Simulation summary

TPSSh run on CuGaI4 [I-4] finished: calculated minimum direct energy gap = 2.620 eV